Computed values

## TaMo2Se6 in Cm
rVV10 results
average DOS within approximately ±0.2 eV of the Fermi level: 0.425 states/eV per atom

## Ca6PdBi2 intermetallic in #189
optB88-vdW results
remark: doubtful: it includes the strain energy of another functional's geometry
ΔEf: -0.72 eV atom⁻¹

## TiPdSi in Pnma, (001) surface, 11.0 Å film
r2SCAN+D3(BJ) results
specific surface energy: 2.83 J m⁻²

## Ta2RuFe3 intermetallic in #194, neutral Ta on the Ru site, 36-atom cell
GGA-PBEsol results
remark: doubtful
total magnetic moment per cell: 7.408 μ_B

## La6P5S in #12, neutral P-site vacancy (site 3 of 3), 36-atom cell, from the pure elements
r²SCAN results
remark: doubtful
formation energy E_f: 3.94 eV

## Ga4NP2Sb in #156, (11-20) surface, 7.6 Å film
HSE results
calculated Eg: 1.44 eV

## Hf4NiGe (hafnium nickel germanide) in #97
r²SCAN results
ΔEf: -0.47 eV atom⁻¹

## Y3PtAl3Ge2 (yttrium platinum aluminum germanide) in #189, (10-10) surface, 6.0 Å film
HSE results
calculated Eg: 0.00 eV

## L12 TiPd3 in #221, Pt substitutional on Pd, 2.08% Pt
r²SCAN results
a-axis length: 3.894 Å
⟨dNN⟩ (dopant site, 12-fold coordination): 2.753 Å
change in cell volume per atom: 0.054 %

## Fe2Co intermetallic in #164
r²SCAN results
elastic stiffness c13: 109.1 GPa
elastic stiffness c33: 353.7 GPa
elastic stiffness c44: 91.32 GPa
maximum local spin moment: 2.845 μ_B
Poisson's ratio from the Hill-averaged bulk and shear moduli: 0.276
polycrystalline longitudinal sound velocity: 6.331 km s⁻¹

## PtV2S6, Ti substituting for V in a sheet, 1 in 6
HSE results
remark: doubtful
work function φ: 5.98 eV

## Pd5Ag in P4/mmm, neutral Pd vacancy (site 3 of 3), 54-atom cell
r²SCAN results
mean outward displacement of first-shell atoms from the defect site: -0.052 Å
max. displacement of host atoms: 0.055 Å

## La3NPBi in #11, (110) surface, 7.7 Å film
r2SCAN+D3(BJ)-ATM+SOC results
remark: doubtful: it includes the strain energy of another functional's geometry
specific surface energy: 0.87 J m⁻²

## Ti5CrN6 (titanium chromium nitride) in #12, (010) surface, 4.4 Å film
r²SCAN results
remark: not the ground state
average DOS within approximately ±0.2 eV of the Fermi level: 0.392 states/eV per atom
maximum local spin moment: 2.173 μ_B

## Sc4ZrN4 (scandium zirconium nitride) in #87, neutral Sc-site vacancy, 36-atom cell
HSE results
average DOS within approximately ±0.4 eV of the Fermi level: 0.228 states/eV per atom

## Sn3Si4C3 in #1, P substitutional on C (site 3 of 3), 1 in 9
LDA results
remark: doubtful: it includes the strain energy of another functional's geometry
energy of substitution: -0.89 eV

## RuPt8 intermetallic in #139, (110) surface, 5.9 Å film
HSE results
work function φ: 5.76 eV

## delafossite YCuO2 in #166, Sb substitutional on Cu, 1 in 7
GGA-PBEsol results
total magnetic moment per cell: 2 μ_B

## TiVCSi in #25
optB88-vdW results
average DOS within approximately ±0.4 eV of the Fermi level: 0.647 states/eV per atom

## MgC2 (magnesium carbide) in #136
r2SCAN+rVV10 results
calculated widest band gap in the vicinity of the Fermi level: 2.833 eV
calculated energy separation between the highest filled and lowest empty states: 2.833 eV

## VSe2, Cl substituting for Se in a sheet, 1 in 24
HISS results
calculated widest band gap in the vicinity of the Fermi level: 1.177 eV
calculated energy separation between the highest filled and lowest empty states: 1.177 eV
total magnetic moment per cell: 13 μ_B
maximum local spin moment: 1.596 μ_B

## B2 CoAl in #221, As substitutional on Co, 1 in 16
PBEsol+DMFT results
largest persistent d-electron local moment in the paramagnet: 0.214 μ_B
largest instantaneous d-electron local moment: 1.339 μ_B

## Pt2SnSi2 (platinum tin silicide) in #194
r²SCAN results
a-axis length: 4.057 Å
unit cell dimension c: 12.37 Å

## alpha-rhombohedral B, substitutional Cr (7-fold site), 1 in 48
r²SCAN results
total magnetic moment per cell: 3 μ_B
maximum local spin moment: 2.685 μ_B

## clinopyroxene CaZnGe2O6 in #15
HISS results
calculated smallest valence-to-conduction band gap at the same k-point: 5.714 eV

## CrSi4P4 in #1
r²SCAN results
average DOS within approximately ±0.4 eV of the Fermi level: 0.188 states/eV per atom
electron spin polarization in an energy window around EF: -93.82 %
maximum local spin moment: 2.250 μ_B

## Ag2TlAsS4 in #23, (010) surface, 13.6 Å film
SCAN+rVV10 results
remark: doubtful: it includes the strain energy of another functional's geometry
specific surface energy: 0.29 J m⁻²

## SrWO4 in C2/c, V substituting for Sr, 1 in 4
CAM-B3LYP results
remark: doubtful
calculated widest band gap in the vicinity of the Fermi level: 6.351 eV

## BaGa in I4/mmm
GGA-PBEsol results
V/N: 30.8 Å3/atom

## RbNa2SbO4 in #121, (100) surface, 5.9 Å film
HSE12s results
valence band maximum below the vacuum level: 7.12 eV

## SrMg5P4 in P-3m1
HISS results
average electron effective mass: 0.46 m0

## Sr6LiMgIn4 intermetallic in #12
r²SCAN results
volumetric mass density: 4.093 g/cm³
average nearest-neighbor distance: 3.503 Å
a-axis length: 11.55 Å
unit cell dimension b: 8.207 Å
unit cell dimension c: 9.167 Å
cell angle beta (conventional cell): 108.3 degrees